DFT-r2SCAN gives Al4 In1 P5 (space group R3m) ((0001) biaxial strain, ε = +0.5%) a V/N of 21.6 Å³ per atom. HSE06+D3(BJ) gives Br6 Cu1 Hf1 Li1 (space group R3) a calculated band gap Eg of 3.35 eV. rVV10 gives N2 O1 Se3 (space group Cc) (remark: doubtful) an electron effective mass of 2.47 m_e. PET-OMat-S (machine-learned potential) gives Co1 Fe2 (space group P3̄m1) ((0001) biaxial strain, ε = -1.5%) (remark: without LO-TO splitting) a highest-frequency Γ mode without LO–TO splitting of 289 cm-1. HISS+SOC predicts that Cd1 Pb1 Se4 Sn2 (space group C2/m) has a V/N of 26.8 Å³ per atom. In the lab, Pb2 Pd1 (I4/mcm) shows a band gap of 0 eV (C16, a metal, no gap). HSE12s predicts that Pb2 Pd1 (space group I4/mcm) has a calculated band gap Eg of 0.00 eV. In experiments on unstrained BaO (rock salt, Fm-3m), the density is 5.992 g/cm³ (298 K, X-ray density). DFT-r2SCAN predicts that B8 barium oxide ((101̄0) biaxial strain, ε = +2%) has a c lattice constant of 6.748 angstrom, a ρ of 6.065 g cm⁻³, an average distance from each atom to its closest neighbor of 2.728 angstrom, a shortest center-to-vertex distance in the O coordination polyhedron of 2.728 angstrom, a maximum first-shell bond length around oxygen of 2.781 angstrom and a strain component in the direction normal to (101̄0) of -1.708 %. DFT-r2SCAN predicts that C1 N1 Nb1 Zr1 (space group R3m) has a heat of formation of -1.26 eV atom⁻¹. r2SCAN+SOC predicts that Ge1 Hf1 Pt1 (space group P6₃mc) has a calculated band gap Eg of 0.00 eV. DFT (LDA) predicts that Ti2 Zn1 Zr3 (space group P4/mmm) has a density of states N(E) averaged over approximately EF ± 0.2 eV of 1.183 states/eV per atom. PET-MAD-S 1.6 (machine-learned potential) gives MgCd2Zn2O5 (space group R3m) a lowest Γ-point phonon frequency excluding acoustic modes (imaginary reported as negative) of 35.17 cm-1, a mean phonon thermal conductivity κph at a temperature of 300 K of 14.17 W/(m·K), a phonon thermal conductivity perpendicular to the c-axis at 300 K of 18.17 W/(m·K) and an average lattice thermal conductivity of the isotopically pure crystal at 300 K of 15.03 W/(m·K). SevenNet-l3i5 (machine-learned potential) predicts that Au2 In1 Pd3 (space group P6̄m2) has a bulk elastic modulus of 122 GPa. DFT-HSE06 gives W2GaC (space group R3m) a density of states N(E) averaged over approximately EF ± 0.2 eV of 0.451 states/eV per atom and a mean carrier speed at the Fermi energy of 5.915 10⁵ m/s. optB88-vdW gives Bi2 La1 P1 Sb1 Y3 (space group Pm) (remark: doubtful: it includes the strain energy of another functional's geometry) a heat of formation of -1.20 eV atom⁻¹. DFT-r2SCAN predicts that Ir1 Mn1 Nb1 Ni1 (space group Pmmm) has a heat of formation of -0.37 eV atom⁻¹. In experiments on Ga2O3 (β, C2/m), the refractive index is 1.95 (at 800 nm, approximate, anisotropy very small). G0W0+BSE gives Rh2O3(II)-type gallium oxide a n at 589 nm including e–h interaction of 2.032. DFT-PBEsol predicts that As4 Cd1 Ge1 In2 (space group I4̄2m) has a bulk elastic modulus of 58 GPa. DFT-r2SCAN predicts that Mo2PtNi (space group Pmm2) (on the lattice of Mo2PtAg) has a λ of 0.518 and an electron mean free path at 300 K of 3.279 nm. DFT-r2SCAN gives In2GaAlSb2AsP (space group Cm) a hole eff. mass (directional harmonic avg.) of 0.116 m_e, a highest Γ-point phonon frequency of the simulation cell of 349.9 cm-1 and a mixing energy relative to In₂GaAlAs₃P and In₂GaAlSb₃P in the Cm structure of 0.551 meV/atom. r2SCANh predicts that Sr2BaBN3 (space group P4/mmm) has a calculated band gap Eg of 0.91 eV. DFT-PBEsol predicts that Al1 Cu1 In1 Li1 Te4 (space group I4̄) (+2% [110] uniaxial strain) (remark: doubtful) has a relative permittivity εr (electronic contribution, averaged over directions) of 9.107 and an orientationally averaged refractive index in the long-wavelength limit of 3.018. vdW-DF-cx predicts that Ba3 S7 Ti2 (space group I4/mmm) (remark: doubtful: it includes the strain energy of another functional's geometry) has a heat of formation of -1.94 eV atom⁻¹. HISS+SOC predicts that Bi1 Ta1 Zn1 (space group I4/mmm) has a density of states N(E) averaged over approximately EF ± 0.2 eV of 0.326 states/eV per atom. PET-MAD-S 1.6 (machine-learned potential) gives Cd5 Mg2 S1 Te6 (space group R3m) ((0001) biaxial strain, ε = +2.4%) (remark: without LO-TO splitting) a highest-frequency Γ mode without LO–TO splitting of 355 cm-1. DFT-r2SCAN gives Al2 As1 B2 P3 (space group P3m1) a V/N of 16.6 Å³ per atom. PET-MAD-S 1.6+D3(BJ) (machine-learned potential) predicts that As3 K1 Mg4 (space group P4/mmm) has a lowest Γ-point phonon frequency excluding acoustic modes (imaginary reported as negative) of 57.16 cm-1. DFT-r2SCAN gives As2 Ba1 Zr2 (space group I4/mmm) a calculated band gap Eg of 0.00 eV. r2SCAN+D3(BJ)-ATM+SOC gives β-AuSe (space group C2/m) (+1.5% uniaxial strain along [001]) an elastic strain energy of 0.431 meV/atom and a σ (uniaxial, tension positive) of 0.387 GPa. r2SCAN0+SOC gives Ge2 Si5 Sn1 (space group Pmm2) a calculated band gap Eg of 1.51 eV. DFT-PBEsol predicts that hexagonal Mn₃Sn (remark: without LO-TO splitting) has a highest-frequency Γ mode without LO–TO splitting of 289 cm-1. DFT-r2SCAN gives SnPbGe2 (space group Pmc21) a Debye temperature from elastic constants of 226.2 K. BEEF-vdW gives Br1 Cl2 I3 In2 Mg2 (space group Fmmm) (remark: doubtful: the cell and its end members may not have kept one structure) a mixing energy relative to MgInBr₂Cl and MgInI₂Cl in the P4/mmm structure of 5.456 meV/atom.